Relaxed structures from a DFT study of the ligand transfer F* + AlCl(CH3)2 → CH3* + AlFCl(CH3), which hands CH3 to a top Al atom (originally bonded to 2 O and 2 F; already with 1 CH3 in place of as many F) on fluorinated α-Al2O3(0001), with 10.2 F per nm²

They can include metastable forms and reference structures, such as a clean host or a free molecule. Learned potentials proposed many of the starting structures, and made any amorphous part.

A slab (Al56CF27H3O70), relaxed in r2SCAN+rVV10 with the first 42 atoms held:
157
Lattice="12.5758 0 0 -6.2879 10.891 0 0 0 27.5" pbc="T T F"
F 8.126 1.446 6.001
F 3.639 3.002 6.001
F -0.848 4.56 6
F 7.23 6.113 6.001
F 2.74 7.672 6
F -1.755 9.225 6
F 6.331 10.783 6
Al 0.031 0.167 7.603
Al 8.114 1.724 7.604
Al 3.624 3.28 7.603
Al -0.867 4.836 7.604
Al 7.217 6.391 7.604
Al 2.726 7.947 7.604
Al -1.766 9.503 7.603
F 8.436 0.029 8.319
F 3.944 1.584 8.319
F -0.547 3.14 8.318
F 7.538 4.697 8.318
F 3.046 6.253 8.318
F -1.445 7.808 8.318
F 6.639 9.364 8.318
O 11.106 0.622 8.385
O 1.325 1.072 8.357
O 6.614 2.178 8.385
O 9.409 2.628 8.357
O 2.123 3.734 8.385
O 4.918 4.184 8.357
O -2.368 5.29 8.385
O 0.427 5.74 8.357
O 5.716 6.846 8.385
O -4.065 7.295 8.357
O 1.225 8.402 8.385
O 4.02 8.852 8.357
O -3.267 9.957 8.384
O -0.472 10.407 8.357
Al 5.508 1.033 9.221
Al 1.017 2.589 9.221
Al 9.102 4.145 9.221
Al 4.61 5.701 9.221
Al 0.118 7.257 9.221
Al -4.372 8.813 9.221
Al 3.712 10.369 9.221
Al 2.663 0.47 9.542
Al 10.747 2.025 9.543
Al 6.255 3.581 9.543
Al 1.764 5.137 9.542
Al -2.727 6.693 9.543
Al 5.357 8.249 9.542
Al 0.866 9.805 9.542
O 4.288 0.11 10.466
O 6.814 0.525 10.486
O 9.61 0.9 10.468
O -0.203 1.666 10.469
O 2.321 2.082 10.487
O 5.118 2.456 10.465
O 7.882 3.222 10.467
O 10.406 3.637 10.487
O 0.627 4.012 10.467
O 3.39 4.779 10.467
O 5.915 5.194 10.488
O 8.711 5.568 10.467
O -1.101 6.333 10.468
O 1.424 6.749 10.488
O 4.22 7.124 10.467
O 6.984 7.889 10.469
O -3.068 8.305 10.487
O -0.271 8.678 10.466
O 2.493 9.445 10.468
O 5.017 9.861 10.489
O -4.763 10.235 10.467
Al 0.016 0.01 11.296
Al 8.098 1.566 11.296
Al 3.608 3.122 11.295
Al -0.884 4.677 11.294
Al 7.201 6.233 11.296
Al 2.709 7.79 11.296
Al -1.781 9.346 11.294
Al 5.375 1.03 11.822
Al 0.886 2.585 11.821
Al 8.966 4.141 11.822
Al 4.477 5.699 11.82
Al -0.014 7.254 11.82
Al -4.505 8.809 11.82
Al 3.579 10.366 11.821
O 8.356 0.138 12.65
O 11.154 0.514 12.631
O 3.863 1.697 12.645
O 6.663 2.071 12.623
O 9.187 2.486 12.65
O 2.17 3.627 12.629
O 4.694 4.045 12.645
O -2.323 5.182 12.629
O 5.762 6.74 12.63
O 8.288 7.152 12.65
O 1.272 8.294 12.63
O -3.22 9.849 12.626
O -0.695 10.262 12.643
O 1.103 0.929 12.652
O -0.627 3.251 12.652
O 7.455 4.805 12.654
O 0.204 5.597 12.65
O 2.967 6.365 12.653
O -1.524 7.918 12.65
O 3.797 8.71 12.652
O 6.561 9.475 12.654
Al 2.736 0.571 13.582
Al 10.81 2.126 13.579
Al 6.312 3.675 13.586
Al 1.831 5.237 13.577
Al -2.661 6.795 13.576
Al 5.423 8.351 13.58
Al 0.928 9.909 13.58
Al 12.461 0.007 13.891
Al 7.957 1.559 13.89
Al 3.482 3.117 13.89
Al -1.017 4.674 13.888
Al 7.068 6.228 13.889
Al 2.576 7.786 13.89
Al -1.913 9.347 13.888
O 6.852 0.418 14.728
O 2.369 1.978 14.733
O 10.453 3.533 14.737
O 5.96 5.091 14.735
O 1.468 6.643 14.736
O -3.02 8.2 14.731
O 5.062 9.758 14.738
F 9.533 1.016 14.8
O -0.424 1.523 14.765
F 5.047 2.583 14.781
O 7.66 3.076 14.762
F 0.547 4.126 14.807
O 3.167 4.634 14.76
F 8.634 5.679 14.809
O -1.324 6.188 14.762
F 4.141 7.236 14.814
O 6.763 7.745 14.763
F -0.348 8.79 14.804
O 2.27 9.299 14.764
F -4.843 10.346 14.814
O -2.217 10.86 14.756
Al 0.87 2.434 15.509
Al 8.951 3.984 15.512
Al 4.459 5.539 15.513
Al -0.033 7.098 15.512
Al -4.518 8.65 15.513
Al 3.558 10.216 15.51
Al 5.362 0.854 15.591
F 0.884 2.699 17.117
F 8.918 4.237 17.121
F 4.451 5.771 17.126
F -0.059 7.373 17.118
F -4.515 8.895 17.124
F 3.522 10.51 17.113
C 5.338 1.153 17.478
H 4.38 1.559 17.814
H 6.119 1.851 17.791
H 5.5 0.225 18.033

A slab (Al57C3ClF27H9O70), relaxed in r2SCAN+rVV10 with the first 42 atoms held:
167
Lattice="12.5758 0 0 -6.2879 10.891 0 0 0 27.5" pbc="T T F"
F 8.126 1.446 6.001
F 3.639 3.002 6.001
F -0.848 4.56 6
F 7.23 6.113 6.001
F 2.74 7.672 6
F -1.755 9.225 6
F 6.331 10.783 6
Al 0.031 0.167 7.603
Al 8.114 1.724 7.604
Al 3.624 3.28 7.603
Al -0.867 4.836 7.604
Al 7.217 6.391 7.604
Al 2.726 7.947 7.604
Al -1.766 9.503 7.603
F 8.436 0.029 8.319
F 3.944 1.584 8.319
F -0.547 3.14 8.318
F 7.538 4.697 8.318
F 3.046 6.253 8.318
F -1.445 7.808 8.318
F 6.639 9.364 8.318
O 11.106 0.622 8.385
O 1.325 1.072 8.357
O 6.614 2.178 8.385
O 9.409 2.628 8.357
O 2.123 3.734 8.385
O 4.918 4.184 8.357
O -2.368 5.29 8.385
O 0.427 5.74 8.357
O 5.716 6.846 8.385
O -4.065 7.295 8.357
O 1.225 8.402 8.385
O 4.02 8.852 8.357
O -3.267 9.957 8.384
O -0.472 10.407 8.357
Al 5.508 1.033 9.221
Al 1.017 2.589 9.221
Al 9.102 4.145 9.221
Al 4.61 5.701 9.221
Al 0.118 7.257 9.221
Al -4.372 8.813 9.221
Al 3.712 10.369 9.221
Al 2.664 0.47 9.541
Al 10.746 2.025 9.543
Al 6.256 3.581 9.543
Al 1.765 5.138 9.541
Al -2.726 6.694 9.542
Al 5.356 8.249 9.543
Al 0.866 9.805 9.542
O 4.287 0.112 10.463
O 6.814 0.527 10.485
O 9.61 0.9 10.471
O -0.203 1.665 10.469
O 2.321 2.082 10.487
O 5.119 2.457 10.466
O 7.883 3.222 10.469
O 10.406 3.638 10.488
O 0.628 4.012 10.466
O 3.391 4.779 10.467
O 5.916 5.194 10.488
O 8.712 5.568 10.468
O -1.1 6.331 10.466
O 1.425 6.747 10.487
O 4.22 7.124 10.47
O 6.983 7.89 10.47
O -3.07 8.306 10.485
O -0.27 8.678 10.464
O 2.494 9.446 10.468
O 5.017 9.861 10.489
O -4.763 10.236 10.467
Al 0.015 0.009 11.294
Al 8.097 1.564 11.299
Al 3.608 3.122 11.293
Al -0.882 4.678 11.29
Al 7.202 6.234 11.295
Al 2.706 7.791 11.298
Al -1.78 9.347 11.294
Al 5.377 1.029 11.82
Al 0.887 2.586 11.819
Al 8.967 4.141 11.82
Al 4.477 5.7 11.819
Al -0.013 7.257 11.823
Al -4.501 8.811 11.82
Al 3.572 10.365 11.825
O 11.152 0.514 12.633
O 3.865 1.698 12.645
O 6.664 2.071 12.626
O -0.629 3.252 12.645
O 2.173 3.626 12.627
O 4.696 4.046 12.647
O -2.324 5.185 12.631
O 5.764 6.739 12.632
O -1.532 7.92 12.63
O 1.282 8.29 12.621
O -3.219 9.849 12.63
O -0.696 10.27 12.634
O 8.35 0.133 12.661
O 1.104 0.93 12.655
O 9.187 2.485 12.653
O 7.458 4.805 12.657
O 0.204 5.6 12.653
O 2.968 6.361 12.659
O 8.288 7.152 12.652
O 3.801 8.709 12.654
O 6.563 9.476 12.654
Al 2.744 0.566 13.578
Al 10.812 2.128 13.573
Al 6.315 3.674 13.585
Al 1.831 5.236 13.58
Al -2.651 6.807 13.57
Al 5.424 8.352 13.576
Al 0.907 9.888 13.606
Al 12.464 0.009 13.888
Al 7.956 1.549 13.892
Al 3.485 3.114 13.886
Al -1.018 4.682 13.881
Al 7.072 6.229 13.888
Al 2.569 7.788 13.891
Al -1.89 9.34 13.892
O 6.853 0.42 14.744
O 2.375 1.974 14.737
O 10.461 3.536 14.735
O 5.965 5.091 14.74
O -3.016 8.203 14.73
F -0.321 8.794 14.712
O 5.071 9.758 14.738
F 9.535 1.016 14.814
O -0.424 1.523 14.767
F 5.05 2.583 14.78
O 7.662 3.072 14.764
F 0.563 4.107 14.761
O 3.169 4.627 14.765
F 8.63 5.678 14.821
O -1.327 6.204 14.76
O 1.48 6.646 14.754
F 4.145 7.237 14.814
O 6.764 7.744 14.765
O 2.28 9.301 14.768
F -4.843 10.348 14.821
O -2.215 10.856 14.759
Al 0.873 2.437 15.499
Al 8.954 3.984 15.499
Al 4.459 5.544 15.499
Al -4.514 8.655 15.502
Al 3.567 10.215 15.505
Al 5.358 0.856 15.587
Al 0.003 6.917 15.664
F 0.148 5.564 16.861
F 0.869 2.707 17.113
F 8.942 4.211 17.117
F 4.43 5.788 17.116
F -4.499 8.883 17.12
F 3.545 10.459 17.12
C 5.299 1.212 17.47
Cl -0.1 8.217 17.459
H 4.382 1.742 17.742
H 6.142 1.828 17.795
H 5.322 0.296 18.064
Al 0.07 6.069 18.604
H -2.492 6.036 18.67
H 2.623 6.284 18.737
C -1.681 5.717 19.328
C 1.819 5.971 19.405
H -1.824 4.647 19.505
H 2.038 4.942 19.706
H -1.82 6.221 20.289
H 1.88 6.584 20.308

A slab (Al57C3ClF27H9O70), relaxed in r2SCAN+rVV10 with the first 42 atoms held:
167
Lattice="12.5758 0 0 -6.2879 10.891 0 0 0 27.5" pbc="T T F"
F 8.126 1.446 6.001
F 3.639 3.002 6.001
F -0.848 4.56 6
F 7.23 6.113 6.001
F 2.74 7.672 6
F -1.755 9.225 6
F 6.331 10.783 6
Al 0.031 0.167 7.603
Al 8.114 1.724 7.604
Al 3.624 3.28 7.603
Al -0.867 4.836 7.604
Al 7.217 6.391 7.604
Al 2.726 7.947 7.604
Al -1.766 9.503 7.603
F 8.436 0.029 8.319
F 3.944 1.584 8.319
F -0.547 3.14 8.318
F 7.538 4.697 8.318
F 3.046 6.253 8.318
F -1.445 7.808 8.318
F 6.639 9.364 8.318
O 11.106 0.622 8.385
O 1.325 1.072 8.357
O 6.614 2.178 8.385
O 9.409 2.628 8.357
O 2.123 3.734 8.385
O 4.918 4.184 8.357
O -2.368 5.29 8.385
O 0.427 5.74 8.357
O 5.716 6.846 8.385
O -4.065 7.295 8.357
O 1.225 8.402 8.385
O 4.02 8.852 8.357
O -3.267 9.957 8.384
O -0.472 10.407 8.357
Al 5.508 1.033 9.221
Al 1.017 2.589 9.221
Al 9.102 4.145 9.221
Al 4.61 5.701 9.221
Al 0.118 7.257 9.221
Al -4.372 8.813 9.221
Al 3.712 10.369 9.221
Al 2.663 0.47 9.542
Al 10.747 2.026 9.543
Al 6.257 3.582 9.543
Al 1.763 5.137 9.544
Al -2.727 6.693 9.542
Al 5.358 8.249 9.541
Al 0.865 9.805 9.543
O 4.289 0.11 10.467
O 6.813 0.526 10.489
O 9.611 0.9 10.468
O -0.202 1.666 10.47
O 2.321 2.082 10.488
O 5.12 2.456 10.466
O 7.884 3.22 10.466
O 10.408 3.634 10.487
O 0.626 4.011 10.47
O 3.389 4.779 10.468
O 5.913 5.196 10.485
O 8.713 5.567 10.464
O -1.099 6.334 10.467
O 1.424 6.749 10.49
O 4.22 7.125 10.468
O 6.981 7.891 10.464
O -3.066 8.306 10.484
O -0.271 8.678 10.468
O 2.492 9.445 10.47
O 5.016 9.861 10.49
O -4.763 10.236 10.467
Al 0.015 0.011 11.295
Al 8.1 1.567 11.296
Al 3.61 3.122 11.293
Al -0.888 4.678 11.298
Al 7.202 6.234 11.293
Al 2.709 7.789 11.295
Al -1.783 9.343 11.294
Al 5.379 1.029 11.821
Al 0.884 2.587 11.822
Al 8.967 4.144 11.825
Al 4.481 5.699 11.819
Al -0.019 7.253 11.825
Al -4.506 8.809 11.816
Al 3.58 10.367 11.821
O 8.356 0.14 12.649
O 11.155 0.515 12.631
O 3.866 1.697 12.642
O 6.664 2.073 12.629
O 2.17 3.627 12.631
O 4.695 4.045 12.647
O 7.446 4.803 12.633
O -2.309 5.178 12.616
O 5.763 6.739 12.632
O 8.285 7.16 12.633
O 1.271 8.294 12.634
O -3.221 9.848 12.624
O -0.693 10.26 12.645
O 1.104 0.929 12.653
O 9.186 2.489 12.658
O -0.625 3.249 12.663
O 0.208 5.596 12.655
O 2.97 6.365 12.655
O -1.531 7.912 12.658
O 3.798 8.71 12.656
O 6.561 9.475 12.653
Al 2.74 0.569 13.572
Al 10.809 2.129 13.587
Al 6.323 3.685 13.583
Al 1.833 5.238 13.577
Al -2.682 6.775 13.597
Al 5.429 8.345 13.577
Al 0.93 9.911 13.577
Al 12.461 0.005 13.888
Al 7.957 1.566 13.891
Al 3.487 3.117 13.885
Al -1.022 4.677 13.892
Al 7.089 6.222 13.887
Al 2.58 7.787 13.889
Al -1.916 9.336 13.885
O 6.857 0.42 14.732
O 2.377 1.975 14.728
O 5.967 5.093 14.732
F 8.668 5.685 14.691
O 1.477 6.644 14.74
O -3.021 8.202 14.74
O 5.066 9.753 14.74
O -2.218 10.854 14.748
F 9.542 1.003 14.777
O -0.425 1.517 14.77
F 5.047 2.58 14.786
O 7.659 3.086 14.776
O 10.458 3.547 14.756
F 0.55 4.121 14.821
O 3.169 4.631 14.764
O -1.314 6.19 14.767
F 4.141 7.233 14.823
O 6.764 7.739 14.764
F -0.348 8.792 14.815
O 2.271 9.3 14.768
F -4.845 10.344 14.817
Al 0.877 2.426 15.497
Al 4.467 5.538 15.505
Al -0.028 7.102 15.506
Al -4.522 8.649 15.512
Al 3.563 10.217 15.504
Al 5.357 0.854 15.57
Al 8.977 3.83 15.666
F 9.231 2.556 16.93
F 0.903 2.639 17.116
F 4.473 5.741 17.126
F -0.051 7.341 17.123
F -4.532 8.901 17.126
F 3.538 10.493 17.117
Cl 8.681 5.183 17.416
C 5.302 1.147 17.46
H 4.311 1.471 17.789
H 6.016 1.914 17.768
H 5.547 0.242 18.022
H -0.816 4.08 18.35
Al 9.357 3.217 18.626
C -1.386 3.551 19.116
H -0.838 2.632 19.335
H 6.953 3.116 19.538
H 7.715 1.531 19.591
C 7.897 2.601 19.73
H -1.353 4.166 20.021
H 8.136 2.747 20.787

A slab (Al57C3ClF27H9O70), relaxed in r2SCAN+rVV10 with the first 42 atoms held:
167
Lattice="12.5758 0 0 -6.2879 10.891 0 0 0 27.5" pbc="T T F"
F 8.126 1.446 6.001
F 3.639 3.002 6.001
F -0.848 4.56 6
F 7.23 6.113 6.001
F 2.74 7.672 6
F -1.755 9.225 6
F 6.331 10.783 6
Al 0.031 0.167 7.603
Al 8.114 1.724 7.604
Al 3.624 3.28 7.603
Al -0.867 4.836 7.604
Al 7.217 6.391 7.604
Al 2.726 7.947 7.604
Al -1.766 9.503 7.603
F 8.436 0.029 8.319
F 3.944 1.584 8.319
F -0.547 3.14 8.318
F 7.538 4.697 8.318
F 3.046 6.253 8.318
F -1.445 7.808 8.318
F 6.639 9.364 8.318
O 11.106 0.622 8.385
O 1.325 1.072 8.357
O 6.614 2.178 8.385
O 9.409 2.628 8.357
O 2.123 3.734 8.385
O 4.918 4.184 8.357
O -2.368 5.29 8.385
O 0.427 5.74 8.357
O 5.716 6.846 8.385
O -4.065 7.295 8.357
O 1.225 8.402 8.385
O 4.02 8.852 8.357
O -3.267 9.957 8.384
O -0.472 10.407 8.357
Al 5.508 1.033 9.221
Al 1.017 2.589 9.221
Al 9.102 4.145 9.221
Al 4.61 5.701 9.221
Al 0.118 7.257 9.221
Al -4.372 8.813 9.221
Al 3.712 10.369 9.221
Al 2.663 0.47 9.542
Al 10.747 2.025 9.541
Al 6.255 3.581 9.544
Al 1.765 5.137 9.542
Al -2.727 6.694 9.543
Al 5.358 8.25 9.542
Al 0.864 9.805 9.544
O 4.289 0.111 10.466
O 6.813 0.524 10.486
O 9.609 0.901 10.466
O -0.205 1.669 10.462
O 2.322 2.085 10.484
O 5.118 2.456 10.467
O 7.882 3.223 10.467
O 10.406 3.638 10.489
O 0.628 4.014 10.467
O 3.391 4.779 10.469
O 5.915 5.195 10.489
O 8.713 5.568 10.469
O -1.1 6.332 10.47
O 1.424 6.749 10.49
O 4.221 7.124 10.469
O 6.986 7.886 10.469
O -3.066 8.301 10.488
O -0.272 8.677 10.469
O 2.492 9.444 10.469
O 5.015 9.863 10.484
O -4.76 10.234 10.462
Al 0.017 0.012 11.289
Al 8.096 1.565 11.293
Al 3.608 3.12 11.297
Al -0.884 4.676 11.295
Al 7.203 6.232 11.297
Al 2.71 7.79 11.295
Al -1.785 9.347 11.298
Al 5.368 1.029 11.826
Al 0.888 2.587 11.816
Al 8.968 4.142 11.822
Al 4.48 5.699 11.82
Al -0.015 7.254 11.822
Al -4.504 8.811 11.824
Al 3.581 10.367 11.818
O 11.152 0.515 12.628
O 1.1 0.939 12.631
O 6.661 2.07 12.622
O 2.169 3.629 12.632
O 4.694 4.045 12.648
O -2.319 5.182 12.631
O 5.764 6.743 12.636
O 1.273 8.292 12.632
O 6.549 9.475 12.624
O -3.209 9.842 12.619
O -0.693 10.261 12.646
O 8.359 0.138 12.651
O 3.855 1.691 12.652
O 9.186 2.485 12.65
O -0.623 3.253 12.651
O 7.455 4.809 12.653
O 0.207 5.597 12.657
O 2.97 6.364 12.656
O 8.292 7.154 12.661
O -1.523 7.915 12.662
O 3.797 8.71 12.653
Al 2.713 0.552 13.602
Al 10.816 2.121 13.57
Al 6.314 3.679 13.582
Al 1.835 5.236 13.578
Al -2.658 6.794 13.586
Al 5.434 8.362 13.571
Al 0.928 9.908 13.577
Al 12.479 0.003 13.88
Al 7.958 1.557 13.885
Al 3.48 3.109 13.889
Al -1.012 4.67 13.888
Al 7.07 6.239 13.892
Al 2.581 7.786 13.89
Al -1.919 9.349 13.894
O 6.859 0.417 14.73
O 2.369 1.981 14.74
O 10.459 3.526 14.73
O 5.967 5.097 14.74
O 1.473 6.643 14.742
O 5.071 9.761 14.731
F -4.817 10.359 14.685
F 9.529 1.013 14.814
O -0.426 1.516 14.758
F 5.049 2.586 14.783
O 7.656 3.073 14.758
F 0.546 4.116 14.828
O 3.17 4.63 14.764
F 8.643 5.656 14.799
O -1.321 6.181 14.771
F 4.142 7.237 14.819
O 6.772 7.772 14.763
O -3.01 8.202 14.764
F -0.345 8.791 14.807
O 2.272 9.299 14.765
O -2.208 10.862 14.762
Al 0.865 2.417 15.51
Al 8.956 3.963 15.505
Al 4.461 5.543 15.508
Al -0.032 7.103 15.506
Al 3.568 10.214 15.499
Al 5.368 0.863 15.578
Al -4.484 8.512 15.664
F -4.45 9.737 16.944
F 0.869 2.603 17.134
F 8.949 4.091 17.132
F 4.451 5.785 17.123
F -0.074 7.391 17.115
F 3.573 10.44 17.117
Cl 8.128 7.053 17.431
C 5.367 1.189 17.465
H 6.09 1.964 17.734
H 4.387 1.52 17.821
H 5.633 0.296 18.036
Al -4.453 9.028 18.665
H -1.898 8.967 18.73
H 5.572 9.214 18.658
C -2.692 9.263 19.421
C 6.367 9.348 19.396
H -2.508 10.298 19.72
H 6.276 10.368 19.78
H 6.146 8.674 20.228
H -2.572 8.651 20.318

A slab (Al56C2F26H6O70), relaxed in r2SCAN+rVV10 with the first 42 atoms held:
160
Lattice="12.5758 0 0 -6.2879 10.891 0 0 0 27.5" pbc="T T F"
F 8.126 1.446 6.001
F 3.639 3.002 6.001
F -0.848 4.56 6
F 7.23 6.113 6.001
F 2.74 7.672 6
F -1.755 9.225 6
F 6.331 10.783 6
Al 0.031 0.167 7.603
Al 8.114 1.724 7.604
Al 3.624 3.28 7.603
Al -0.867 4.836 7.604
Al 7.217 6.391 7.604
Al 2.726 7.947 7.604
Al -1.766 9.503 7.603
F 8.436 0.029 8.319
F 3.944 1.584 8.319
F -0.547 3.14 8.318
F 7.538 4.697 8.318
F 3.046 6.253 8.318
F -1.445 7.808 8.318
F 6.639 9.364 8.318
O 11.106 0.622 8.385
O 1.325 1.072 8.357
O 6.614 2.178 8.385
O 9.409 2.628 8.357
O 2.123 3.734 8.385
O 4.918 4.184 8.357
O -2.368 5.29 8.385
O 0.427 5.74 8.357
O 5.716 6.846 8.385
O -4.065 7.295 8.357
O 1.225 8.402 8.385
O 4.02 8.852 8.357
O -3.267 9.957 8.384
O -0.472 10.407 8.357
Al 5.508 1.033 9.221
Al 1.017 2.589 9.221
Al 9.102 4.145 9.221
Al 4.61 5.701 9.221
Al 0.118 7.257 9.221
Al -4.372 8.813 9.221
Al 3.712 10.369 9.221
Al 2.663 0.47 9.542
Al 10.747 2.025 9.543
Al 6.256 3.581 9.543
Al 1.764 5.138 9.542
Al -2.727 6.693 9.542
Al 5.357 8.249 9.543
Al 0.866 9.805 9.543
O 4.288 0.111 10.465
O 6.814 0.526 10.486
O 9.61 0.9 10.469
O -0.203 1.665 10.469
O 2.321 2.082 10.488
O 5.119 2.457 10.466
O 7.882 3.222 10.468
O 10.406 3.637 10.488
O 0.627 4.011 10.466
O 3.39 4.778 10.467
O 5.915 5.194 10.488
O 8.711 5.567 10.468
O -1.101 6.333 10.466
O 1.424 6.749 10.487
O 4.221 7.124 10.468
O 6.984 7.889 10.47
O -3.069 8.305 10.487
O -0.271 8.678 10.464
O 2.493 9.446 10.468
O 5.017 9.861 10.489
O -4.763 10.235 10.467
Al 0.015 0.009 11.295
Al 8.098 1.565 11.297
Al 3.608 3.122 11.294
Al -0.884 4.677 11.293
Al 7.201 6.233 11.296
Al 2.708 7.79 11.296
Al -1.781 9.346 11.294
Al 5.376 1.031 11.821
Al 0.886 2.586 11.82
Al 8.966 4.141 11.821
Al 4.478 5.699 11.819
Al -0.014 7.254 11.821
Al -4.504 8.809 11.821
Al 3.576 10.365 11.822
O 11.152 0.514 12.632
O 3.863 1.698 12.645
O 6.663 2.072 12.625
O 2.169 3.627 12.63
O 4.694 4.046 12.647
O -2.323 5.181 12.628
O 0.203 5.594 12.644
O 5.763 6.74 12.632
O -1.526 7.92 12.644
O 1.274 8.295 12.624
O -3.221 9.85 12.628
O -0.696 10.266 12.64
O 8.355 0.137 12.654
O 1.102 0.929 12.653
O 9.186 2.485 12.652
O -0.626 3.25 12.653
O 7.456 4.806 12.657
O 2.968 6.363 12.651
O 8.289 7.152 12.653
O 3.797 8.71 12.653
O 6.56 9.474 12.655
Al 2.738 0.57 13.578
Al 10.811 2.128 13.577
Al 6.313 3.677 13.586
Al 1.828 5.24 13.577
Al -2.652 6.797 13.577
Al 5.421 8.351 13.58
Al 0.921 9.903 13.586
Al 12.46 0.008 13.89
Al 7.957 1.557 13.891
Al 3.481 3.116 13.888
Al -1.015 4.679 13.887
Al 7.07 6.23 13.89
Al 2.567 7.782 13.89
Al -1.906 9.345 13.888
O 6.853 0.42 14.732
O 2.37 1.976 14.734
O 10.455 3.534 14.735
O 5.961 5.093 14.739
O 1.463 6.64 14.729
O -3.017 8.201 14.731
O 5.063 9.758 14.741
F 9.532 1.014 14.811
O -0.426 1.521 14.767
F 5.046 2.582 14.786
O 7.66 3.076 14.765
F 0.547 4.123 14.809
O 3.166 4.631 14.761
F 8.631 5.68 14.816
O -1.32 6.192 14.756
F 4.14 7.236 14.813
O 6.762 7.746 14.767
F -0.343 8.803 14.783
O 2.268 9.296 14.763
F -4.845 10.347 14.816
O -2.218 10.86 14.755
Al 0.87 2.433 15.505
Al 8.953 3.987 15.506
Al 4.455 5.542 15.507
Al -4.515 8.655 15.506
Al 3.555 10.211 15.506
Al 5.36 0.856 15.582
Al -0.028 7.081 15.581
F 0.877 2.696 17.116
F 8.935 4.228 17.12
F 4.424 5.777 17.121
F -4.484 8.905 17.118
F 3.493 10.455 17.119
C 5.337 1.145 17.475
C -0.051 7.386 17.47
H 4.377 1.544 17.813
H 6.115 1.847 17.788
H -1.013 7.784 17.805
H 0.726 8.092 17.777
H 5.507 0.217 18.028
H 0.122 6.463 18.03

A slab (Al57C3ClF27H9O70), relaxed in r2SCAN+rVV10 with the first 42 atoms held:
167
Lattice="12.5758 0 0 -6.2879 10.891 0 0 0 30" pbc="T T F"
F 8.126 1.446 6.001
F 3.639 3.002 6.001
F -0.848 4.56 6
F 7.23 6.113 6.001
F 2.74 7.672 6
F -1.755 9.225 6
F 6.331 10.783 6
Al 0.031 0.167 7.603
Al 8.114 1.724 7.604
Al 3.624 3.28 7.603
Al -0.867 4.836 7.604
Al 7.217 6.391 7.604
Al 2.726 7.947 7.604
Al -1.766 9.503 7.603
F 8.436 0.029 8.319
F 3.944 1.584 8.319
F -0.547 3.14 8.318
F 7.538 4.697 8.318
F 3.046 6.253 8.318
F -1.445 7.808 8.318
F 6.639 9.364 8.318
O 11.106 0.622 8.385
O 1.325 1.072 8.357
O 6.614 2.178 8.385
O 9.409 2.628 8.357
O 2.123 3.734 8.385
O 4.918 4.184 8.357
O -2.368 5.29 8.385
O 0.427 5.74 8.357
O 5.716 6.846 8.385
O -4.065 7.295 8.357
O 1.225 8.402 8.385
O 4.02 8.852 8.357
O -3.267 9.957 8.384
O -0.472 10.407 8.357
Al 5.508 1.033 9.221
Al 1.017 2.589 9.221
Al 9.102 4.145 9.221
Al 4.61 5.701 9.221
Al 0.118 7.257 9.221
Al -4.372 8.813 9.221
Al 3.712 10.369 9.221
Al 2.663 0.47 9.542
Al 10.746 2.025 9.544
Al 6.256 3.581 9.543
Al 1.765 5.138 9.542
Al -2.726 6.694 9.543
Al 5.356 8.249 9.544
Al 0.866 9.805 9.543
O 4.287 0.111 10.462
O 6.815 0.527 10.484
O 9.61 0.9 10.47
O -0.203 1.665 10.469
O 2.32 2.082 10.487
O 5.119 2.457 10.466
O 7.883 3.222 10.469
O 10.406 3.638 10.487
O 0.628 4.011 10.466
O 3.391 4.779 10.467
O 5.916 5.194 10.488
O 8.712 5.568 10.468
O -1.1 6.331 10.466
O 1.425 6.747 10.487
O 4.22 7.124 10.469
O 6.983 7.889 10.469
O -3.069 8.306 10.485
O -0.27 8.678 10.463
O 2.494 9.446 10.467
O 5.017 9.861 10.489
O -4.763 10.236 10.467
Al 0.014 0.009 11.295
Al 8.097 1.564 11.3
Al 3.608 3.122 11.293
Al -0.882 4.677 11.291
Al 7.202 6.233 11.295
Al 2.706 7.791 11.298
Al -1.78 9.347 11.295
Al 5.377 1.029 11.82
Al 0.887 2.585 11.819
Al 8.967 4.141 11.821
Al 4.477 5.699 11.819
Al -0.013 7.257 11.823
Al -4.501 8.811 11.82
Al 3.572 10.365 11.826
O 11.152 0.514 12.633
O 3.864 1.697 12.644
O 6.664 2.07 12.625
O -0.63 3.252 12.645
O 2.173 3.626 12.627
O 4.696 4.046 12.647
O -2.324 5.185 12.631
O 5.764 6.738 12.632
O -1.532 7.92 12.629
O 1.282 8.29 12.62
O -3.219 9.849 12.63
O -0.697 10.27 12.633
O 8.35 0.133 12.661
O 1.104 0.93 12.655
O 9.187 2.485 12.653
O 7.458 4.805 12.657
O 0.204 5.6 12.652
O 2.969 6.361 12.658
O 8.288 7.152 12.652
O 3.801 8.709 12.654
O 6.563 9.475 12.655
Al 2.744 0.566 13.578
Al 10.812 2.128 13.574
Al 6.315 3.674 13.584
Al 1.831 5.236 13.579
Al -2.651 6.807 13.57
Al 5.424 8.351 13.577
Al 0.907 9.888 13.605
Al 12.463 0.009 13.889
Al 7.956 1.549 13.892
Al 3.484 3.114 13.885
Al -1.018 4.683 13.882
Al 7.072 6.229 13.888
Al 2.569 7.788 13.891
Al -1.89 9.34 13.892
O 6.852 0.42 14.743
O 2.375 1.974 14.736
O 10.461 3.536 14.736
O 5.966 5.09 14.739
O -3.016 8.203 14.73
F -0.321 8.793 14.709
O 5.07 9.758 14.74
F 9.535 1.016 14.814
O -0.424 1.523 14.767
F 5.05 2.584 14.778
O 7.662 3.072 14.763
F 0.563 4.108 14.762
O 3.168 4.626 14.764
F 8.631 5.678 14.821
O -1.326 6.204 14.76
O 1.481 6.646 14.752
F 4.145 7.235 14.814
O 6.764 7.744 14.766
O 2.279 9.3 14.767
F -4.843 10.348 14.82
O -2.215 10.857 14.759
Al 0.873 2.437 15.499
Al 8.953 3.984 15.499
Al 4.46 5.542 15.499
Al -4.515 8.656 15.502
Al 3.564 10.214 15.506
Al 5.358 0.858 15.586
Al 0.005 6.918 15.663
F 0.15 5.568 16.863
F 0.87 2.706 17.114
F 8.941 4.214 17.117
F 4.431 5.78 17.116
F -4.5 8.89 17.119
F 3.536 10.461 17.121
C 5.301 1.224 17.467
Cl -0.084 8.224 17.454
H 4.384 1.756 17.737
H 6.144 1.842 17.786
H 5.325 0.312 18.067
Al 0.077 6.08 18.605
H -2.483 6.046 18.662
H 2.63 6.287 18.729
C -1.675 5.737 19.328
C 1.827 5.985 19.404
H -1.821 4.671 19.522
H 2.045 4.961 19.721
H -1.818 6.257 20.279
H 1.893 6.613 20.296
